GePbSi4 in P3m1, no. 156, neutral Si vacancy (V_Si) (site 2 of 4), relative to the pure elements, supercell of 24 atoms; TPSS (remark: doubtful: it includes the strain energy of another functional's geometry); formation energy: -0.45 eV
Ge2Si3 in C2/m, (110) surface, 7.7 Å film, hydrogen-capped; PW91; calculated minimum direct band gap: 1.660 eV
Li5O6Re in C2/m, no. 12; DFT (PBEsol) (remark: doubtful); hole eff. mass (directional harmonic avg.): 1.862 m0
Al5As3PSb in Imm2, no. 44; DFT (PBEsol); calculated VBM–CBM gap: 1.00 eV
LaO8Si2Ta in I-4m2, no. 119; HSE06 hybrid DFT; calculated minimum direct band gap: 4.788 eV
AsSbI6 in R3, sheet, 1 layer; PBEsol+D3(BJ); calculated VBM–CBM gap: 2.04 eV
Al5AsSb4 in R3m, (11-20) surface, 8.6 Å film; PET-OMat-S (machine-learned potential); surface energy σ: 0.53 J/m²
HfZrTi2O8 in P1; DFT (PBEsol); energy relative to the composition-weighted average of ZrTiO4 and HfTiO4 in their Pc forms: 0.355 meV/atom
rock-salt HfN in Fm-3m, no. 225; PET-OMat-S (machine-learned potential); polycrystalline longitudinal sound velocity: 5.631 km/s; polycrystalline shear wave velocity: 3.140 km/s; Debye characteristic temperature from elastic data: 459.1 K; vs experimental value: Debye temperature 291 K (NaCl type, 298 K, diffraction, X-ray Debye-Waller factors)
tetragonal BaF4Sn, 2D sheet, 1L nanosheet; PBE+D3(BJ); ionization potential: 5.56 eV
GeSb2Te4 in R-3m, no. 166; DFT (PBEsol); lattice constant a: 4.243 angstrom; lattice parameter c: 38.86 angstrom; vs experimental value: a = 4.25, c = 41 Å (trigonal)
CHfNTi in R3m, no. 160, neutral Ti vacancy (V_Ti), relative to the pure elements, supercell of 28 atoms; PET-OMat-S (machine-learned potential); formation energy: 5.23 eV